[DFT (LDA)] Ru6GeSi5 (#47), neutral vacancy on the Ru sublattice (14-fold site), supercell size: 24 atoms: D(E) averaged from about 0.4 eV below to about 0.4 eV above EF = 0.285 states/eV per atom
[HISS] SrPtO3 (R-3), (11-20) surface, 11.1 Å film (remark: doubtful: it includes the strain energy of another functional's geometry): surface energy γ = 1.29 J/m²
[DFT-PBEsol] BaAl2Ge2 (I4/mmm), (101) surface, 4.0 Å film: surface energy γ = 0.84 J/m²
[DFT (LDA)] HfSTe (P-3m1) (remark: doubtful): D(E) averaged from about 0.4 eV below to about 0.4 eV above EF = 0.282 states/eV per atom
[WC] Rb2NbCl6 (Fm-3m), (111) surface, 5.7 Å film (remark: doubtful): work function = 3.88 eV
[DFT-r2SCAN] CaMg2Cu4 (#139): D(E) averaged from about 0.2 eV below to about 0.2 eV above EF = 0.325 states/eV per atom
[DFT-r2SCAN] Co2Cu5Al (R-3m): E_f = 0.06 eV per atom
[DFT-HSE06] YbHg2 (#191), La on the Yb site, sublattice concentration 1/12 (remark: doubtful: it includes the strain energy of another functional's geometry): substitution energy = -0.43 eV
[BEEF-vdW] Co2AlSi2 (#164), Ga on the Si site, sublattice concentration 1/18: D(E) averaged from about 0.4 eV below to about 0.4 eV above EF = 0.393 states/eV per atom
[DFT-HSE06] InAl4N2P3 (#160), (11-20)-oriented surface, slab thickness = 5.5 Å: electron affinity χ = 4.26 eV
[optPBE-vdW] Pb5CdSe6 (#12), (0 1 0)-oriented surface, slab thickness = 6.4 Å (remark: doubtful: it includes the strain energy of another functional's geometry): surface energy γ = 0.59 J/m²
[r²SCAN+SOC] Ir (I4/mmm), Nb substituting for Ir, 1 in 36: substitution energy = -2.18 eV
[MACE-MPA-0 (machine-learned potential)] tetragonal silver gallium sulfide, Cr on the Ag site, sublattice concentration 1/8: substitution energy = 0.44 eV
[HSE06+D3(BJ)] Zr3SSe5 (#156), neutral interstitial O atom, supercell size: 36 atoms: calculated largest spacing between adjacent energy levels near the Fermi level = 0.629 eV, calculated occupied-unoccupied gap = 0.629 eV
[DFT-r2SCAN] Ca6AuAg (I4/mmm): lattice parameter a = 5.267 Å, cell parameter along the c axis = 19.06 Å, mass per unit volume = 3.425 g/cm^3, average nearest-neighbor distance = 3.299 Å, shortest interatomic distance = 3.157 Å
[DFT-r2SCAN] La2YNi (#99): lattice parameter a = 3.515 Å, cell parameter along the c axis = 9.303 Å, mass per unit volume = 6.145 g/cm^3, average nearest-neighbor distance = 3.089 Å, shortest interatomic distance = 2.899 Å
[MEAM (force field)] MnFe2Co (#187), (11-20)-oriented surface, slab thickness = 7.3 Å: surface energy γ = 2.08 J/m²
[N12] In2HfSe3 (#11) (remark: doubtful: it includes the strain energy of another functional's geometry): E_f = -0.67 eV per atom
[HISS+SOC] ZrAu3 (Pmmn), (100) surface, 9.6 Å film: calculated electronic band gap = 0.00 eV
[rVV10] BiSb5SeTe8 (#8), 2D sheet, N = 2 layers (remark: doubtful): electron affinity χ = 4.64 eV
[HISS] LiCrBr4 (P2/m), sheet, 2 layers: electron affinity χ = 4.94 eV
[DFT-PBEsol] MnRu2As (#123), neutral vacancy on the Mn sublattice, 32-atom supercell, referenced to the pure elements: E_form = 0.56 eV
[SevenNet-l3i5 (machine-learned potential)] PbTi2O5 (#59) (remark: without LO-TO splitting): highest-frequency Γ mode without LO–TO splitting = 849 cm⁻¹
[DFT-PBEsol] VIr2TeSe5 (#8): E_f = -0.38 eV per atom